Crystal, Case, Theory, Remark, Diameter of the widest opening once the most weakly held molecule is removed [Å], Fraction of the surface covered by the molecules' van der Waals spheres, Diameter of the widest opening [Å], Mean height of the molecules' top atoms above the surface [Å]
clean W(110), "full inhibitor layer of (dimethylamino)dimethyl(3,3,3-trifluoropropyl)silane (bound by SiMe2(C2H4CF3)(NMe2) → SiC6H13NF3* + CH3*), 1.48 nm² supercell, coverage of 1.3 molecules/nm²", r2SCAN+rVV10, this form may be reached only by further steps, 6.1, 0.82, 2.2, 6.5